DFT results

compound & system & method & remark & hole effective mass m_h* harmonically averaged over directions [m_0] \\
\hline
tetragonal perovskite KNbO3 & biaxial ε_∥ = +2%, (110) plane & HSE06 hybrid DFT & doubtful & 1.471 \\